According to r2SCAN+D3(BJ), ordered Ga<sub>2</sub>S<sub>1.5</sub>Se<sub>1.5</sub> (P2/m) has a cell volume per atom of 21 Å³/atom.